Calculated properties

When the ordered CoSb0.5As0.5(10-11) surface in #187 is calculated with r2SCAN (remark: on the second side of (10−11), next to Co, at a higher saddle than the lowest, with the bond at 1.31 Å), the energy of the H2 dissociation transition state with the r2SCAN functional is -0.01 eV.
When the Ni5Zn3GaAs(31-2) surface in #8 is calculated with r2SCAN (remark: on the second side of (31−2), next to Ni, at a higher saddle than the lowest, with the bond at 1.14 Å), the energy of the H2 dissociation transition state with the r2SCAN functional is -0.01 eV.
We ran r2SCAN on the C54 TiSi2(111) surface in #70 (remark: on (111), next to Ti) and found that its energy of the H2 dissociation transition state with the r2SCAN functional is 0.07 eV.
We ran r2SCAN on the Ni2GaSn(010) surface in #31 (remark: on (010), next to Ni) and found that its energy of the H2 dissociation transition state with the r2SCAN functional is 0.23 eV and its r2SCAN energy of H2 fragments coadsorbed on neighboring sites is -0.05 eV.